Computed values

compound, space group, system, functional, remark, result
single Cu adatom at a close-packed step on Cu(100) with W in every other edge site, -, -, transition-state theory on RPBE with PBEsol's prefactor, the same calculation in r2SCAN+rVV10 missed its lab check on barriers; the added element's arrangement is assumed, step-edge diffusion hop rate per path along the lower side of the step at 25 °C 3.8e+08 s⁻¹; step-edge diffusion hop rate per path along the lower side of the step at 100 °C 2.4e+09 s⁻¹; step-edge diffusion hop rate per path along the lower side of the step at 250 °C 1.9e+10 s⁻¹; step-edge diffusion hop rate per path along the lower side of the step at 400 °C 6.2e+10 s⁻¹
otherwise chlorine-terminated Ge(001) 2x1 surface, -, "reaction Si3H8(g) → Si2H5* + SiH3* (dissociative adsorption) at the two atoms of one dimer (bare Ge and bare Ge), 2.56 nm² cell", HSE06-D3(BJ)//r2SCAN+rVV10, r2SCAN+rVV10 missed its lab check on barriers; one fragment hasn't reached its own site; other bonds change too, activation energy for the back reaction 0.15 eV
amorphous indium-gallium oxide (1:5 In:Ga), -, "O atom (neighbours Ga at 1.86 Å (which has 3 O), In at 2.10 Å (6 O), In at 2.18 Å (5 O); 3.17 Å from the defect) at an O vacancy holding one H (charge 0; as H on metal; the missing O was bonded to 1 In and 2 Ga; nearest metals Ga at 1.8 Å, Ga at 2.0 Å, In at 2.1 Å, Ga at 3.6 Å and Ga at 3.6 Å)", HSE06 on r2SCAN geometries, a learned potential made the glass; it may ionize in a larger cell; this form is never the stable one in HSE06, integrated s spin density within the atom's PAW sphere 0.008 electrons; p-orbital spin population in the atom's PAW sphere 0.073 electrons
3-hexyne adsorbed on α-cristobalite SiO2(101) with 4.9 single silanols per nm², -, "coverage 0.61 per nm², intact", r2SCAN+rVV10, -, "surface deformation energy 0.10 eV; E_def(adsorbate) 0.01 eV; interaction term of the adsorption energy, with adsorbate and surface in their deformed geometries -0.83 eV; non-local van der Waals contribution to the adsorption energy -0.32 eV"
Mo, "Im-3m, #229", "interstitial nitrogen, under 1 bar each of NH3 and H2, if no compound forms", RPBE on rescaled r2SCAN geometries, the same calculation in r2SCAN missed its lab check on heats of solution, base-10 logarithm of the solid solubility of nitrogen at 100 °C in atoms per matrix atom -17.9; base-10 logarithm of the solid solubility of nitrogen at 400 °C in atoms per matrix atom -9.1; base-10 logarithm of the solid solubility of nitrogen at 800 °C in atoms per matrix atom -4.8
amorphous HfO2 surface at a coverage of 6.7 OH per nm², -, "C atom (bonded to N and 2 C; one of 2 alike) of intact adsorbed benzotriazole, coverage 0.84 per nm²", PBEsol ΔSCF on r2SCAN+rVV10 geometries, "not checked against measurements; one small patch, and a learned potential made the glass", "core-level C 1s binding-energy shift (relative to C bonded to N and 2 C in gaseous benzotriazole, 1.38, 1.40 and 1.41 Å from its heavy neighbours) -0.63 eV"
F⁻ attack on an In(OH)F(H2O)-NHIn(OH)2(H2O) cluster representing InN with In–N bond rupture in aqueous medium, -, "3 further explicit waters, etchant at 1 mol/L, a path on which the metal first binds the new group", ωB97M-V/SMD//B3LYP-D4, "this method missed its lab check; includes the metal's uptake of water; the metal may hold too few waters; forms with a further bridge, which can be much lower, were left out", "electronic energy of the pre-reaction complex with respect to the separated reactants -109.2 kJ mol⁻¹; electronic energy ΔE of the first TS (formation of the indium-fluorine bond) with the isolated reactants as zero -82.6 kJ mol⁻¹; electronic energy of the intermediate (bond intact, new non-water ligand on the metal) relative to separated reactants -123.3 kJ mol⁻¹; E_el(TS2, In–N cleavage) − E_el(separated reactants) -56.2 kJ mol⁻¹; electronic energy ΔE of the product complex referenced to the free reactants -112.6 kJ mol⁻¹"
a-Si3N4 with 4.3 NH2/nm² and 4.3 NH/nm², -, "inhibitor layer of imidazole (bound by imidazole → C3H3N2* + H*, opening a bond of the surface), 1.16 nm² cell", HSE06-D3(BJ)//r2SCAN+rVV10, r2SCAN+rVV10 missed its lab check on layers' densities and losses; one more molecule would fit; one patch of a glass that a learned potential made; sensitive to the site; the slab has a lower form; this layer may not form, "saturation density of molecules, until sites are exhausted or further molecules bind over 0.7 eV more weakly than the first 1.7 molecules per nm²"
amorphous InGaZnO4 cooled from the melt at 3 K/ps, -, "In atom (bonded to 6 O at 2.04 to 2.40 Å), defect-free, quenched sample 1", HSE06 on r2SCAN geometries, "such values missed their lab check, which had only other elements; a learned potential made the glass; the sign means little, as η is near 1", C_Q (e²qQ/h) of ¹¹⁵In -223 MHz
gaseous NbI5⁻, -, "doublet, anion of: niobium pentaiodide", ωB97X-D3(BJ), -, shortest Nb–I bond length (central atom to ligand) 2.640 Å; longest centre–ligand distance r_max(Nb–I) 2.717 Å; min ∠I-Nb-I 89 deg; largest ∠I–Nb–I 177 deg
clean Ru(0001) surface, -, "reaction [C6H5N]H* + Hf(NMe2)4 → [C6H5N]Hf(NMe2)3* + HNMe2 (Hf(NMe2)4 = tetrakis(dimethylamido)hafnium) at a full inhibitor layer of aniline (bound by aniline → C6H6N* + ½ H2; 1.9 per nm²), 1.57 nm² cell, gas at 10 Pa", transition-state theory on rev-vdW-DF2//r2SCAN+rVV10, not checked against measurements; with estimated vibrations, log10(k/s⁻¹) from the adsorbed state at 250 °C 7.4
CH3C(CH2)CCH adsorbed on Ru/Si-terminated CsCl-type RuSi(110), -, -, optB88-vdW//rev-vdW-DF2, the same calculation in rev-vdW-DF2 missed its lab check on binding energies, harmonic Gibbs free energy of adsorption at 10 Pa and 200 °C -0.78 eV; harmonic Gibbs free energy of adsorption at 10 Pa and 300 °C -0.47 eV; harmonic Gibbs free energy of adsorption at 10 Pa and 400 °C -0.15 eV
"In-Ga-Zn oxide (amorphous, 3:1:2 metal atomic ratio)", -, "O atom (bonded to 2 In, 1 Ga and 1 Zn; 3.15 Å from the defect) at interstitial H (charge +1; as a hydroxyl; nearest metals In at 2.6 Å, In at 2.6 Å, In at 2.7 Å, Ga at 2.8 Å and Ga at 2.9 Å)", HSE06 on r2SCAN geometries, such values missed their lab check; a learned potential made the glass, nuclear quadrupole coupling constant C_Q of ¹⁷O 4.00 MHz
SiH2Cl2(ads) → SiH2Cl(ads) + Cl(ads) on Ni-terminated δ-Ni2Si(100) (axes b < a < c), -, -, harmonic transition-state theory on RPBE//rev-vdW-DF2, it probably has a faster way to split, "decadic logarithm of the forward rate coefficient in s⁻¹ at 200 °C 5.6; decadic logarithm of the forward rate coefficient in s⁻¹ at 300 °C 6.8; decadic logarithm of the forward rate coefficient in s⁻¹ at 400 °C 7.7; log₁₀(k_−1/s⁻¹), reverse step, per site with θ = 1 for each reacting adsorbate, T = 300 °C 4.1; log10 of the reactive sticking probability at 300 °C -1.1"
rutile SnO2, -, "aluminum incorporated on the tin sublattice, charge +1, spin 1, about C1 symmetry, nucleus: Al with 6 O at 1.84 to 2.10 Å, part of the defect, 2.09 Å from the atom with the most spin", r2SCAN on HSE06 geometries, -, e²qQ/h of ²⁷Al 3.53 MHz; ∫(ρ↑ − ρ↓) dV over the atom's Voronoi cell -0.015 electrons
diamond cubic Si, "Fd-3m, #227", substitutional titanium dopant, DD-RSH-CAM, -, "nearest-neighbour Ti–Si distance, charge state 0 2.45 Å; off-centre displacement of the Ti atom at charge 0 0.22 Å"
4H-SiC, P63mc, "Cu on Si's site, 4H polytype, charge -1, spin 1, on the hexagonal site of Si, about C3v symmetry, nucleus: C with 3 Si at 1.82 Å and 1 Cu at 2.00 Å, 2.0 Å from the atom with the most spin", HSE06, not fully relaxed, principal ¹³C hyperfine coupling constant of smallest magnitude -2.86 MHz; intermediate-magnitude principal value of the ¹³C hyperfine tensor -2.86 MHz; A(¹³C) principal value (largest in magnitude) -4.02 MHz; core-polarization contribution to the ¹³C isotropic hyperfine coupling constant -1.72 MHz
alpha-Al2O3, R-3c, "Mg on Al's site next to interstitial H, charge +1, spin 1/2, about C1 symmetry, nucleus: Al with 6 O at 1.84 to 2.05 Å, 1.99 Å from the atom with the most spin", r2SCAN on HSE06 geometries, this charge is never the stable one, ∫(ρ↑ − ρ↓) dV over the atom's Voronoi cell -0.006 electrons
wurtzite ZnO with Mg on 50% of the cation sites, -, "(0001) film at -2% biaxial strain, one quasi-random Zn24Mg24O48 cell, uniform polarization reversal through the layered hexagonal structure", PBEsol, -, spontaneous polarization P_s (half the switched charge along c) 89.5 μC/cm²
H⁺ fragment ion production via e⁻ + GeH2(AsH3) → GeH(AsH3) + H⁺ + 2e⁻ in the gas phase, -, -, PBE0-D3(BJ)//ωB97X-D3(BJ), not checked against measurements, thermodynamic threshold (T = 0 K) 16.46 eV
gaseous SiFBr3, -, name: tribromofluorosilane, B2GP-PLYP-D3(BJ)//ωB97X-D3(BJ), -, vertical ionization energy 10.82 eV; first adiabatic ionization energy 10.55 eV
gas-phase reaction BiPhCl2 → BiCl2 + Ph, -, -, PBE0-D3(BJ), not checked against measurements, bond dissociation enthalpy (BDE) at 298 K 240.2 kJ mol⁻¹; reaction entropy at 298 K and 1 bar 176 J/(mol K)
diffusion of the interstitial C along the (112)[1-10] symmetric tilt grain boundary in C11b WSi2, -, -, RPBE, not checked against measurements, defect segregation energy with respect to bulk WSi2 (negative = bound) -2.08 eV
the aqueous cleavage of the Si-O bond of Si(OH)3-OSiH3 (a cluster model of SiO2) by water (helped by F⁻), -, "3 further explicit waters, etchant at 1 mol/L, associative path", r2SCAN-D4/SMD//B3LYP-D4, this method missed its lab check, "ΔG(separated reactants → reactant complex) at 25 °C -3.5 kJ mol⁻¹; first transition-state free energy with respect to infinitely separated reactants (silicon–oxygen bond formation and hydrogen transfer, 25 °C) 63.7 kJ mol⁻¹; ΔG(separated reactants → intermediate adduct) at 25 °C 45.1 kJ mol⁻¹; relative Gibbs energy of TS2 (Si-O cleavage and H transfer, 25 °C, separated reactants = 0) 59.8 kJ mol⁻¹; relative Gibbs energy of the post-reaction complex (25 °C, separated reactants as zero) 5.0 kJ mol⁻¹"